{"compound": "Sc2InGaO6", "space_group": "R3", "system": "+2.4% uniaxial strain along [11-20], other dimensions held", "method": "DFT (PBEsol)", "mean electron effective mass [electron masses]": 0.37}
{"compound": "Pb6W2O10Br3Cl", "space_group": "Amm2", "system": "+1% uniaxial strain along [001]", "method": "DFT (PBE)", "mean electron effective mass [electron masses]": 1.62}
{"compound": "GaInAl2O6", "space_group": "P-3m1", "method": "DFT (PBEsol)", "mean electron effective mass [electron masses]": 0.28}
{"compound": "SnSi2C3", "space_group": "P6_3mc, #186", "method": "DFT (PBEsol)", "mean electron effective mass [electron masses]": 0.55}
{"compound": "KNaCl2", "space_group": "P-3m1", "system": "+1.5% biaxial strain in the (0001) plane", "method": "TASK", "mean electron effective mass [electron masses]": 0.49}
{"compound": "Rb3Au3Sb2", "space_group": "R-3m, #166", "system": "-2.25% uniaxial strain along [0001]", "method": "RPBE", "mean electron effective mass [electron masses]": 0.40}
{"compound": "Ge4S2SeTe", "space_group": "Pm, #6", "system": "+1% biaxial strain in the (001) plane", "method": "DFT-LDA", "mean electron effective mass [electron masses]": 0.24}
{"compound": "Zn5S4Se", "space_group": "I-4m2, #119", "system": "+2.4% biaxial strain in the (001) plane", "method": "optB88-vdW", "mean electron effective mass [electron masses]": 0.15}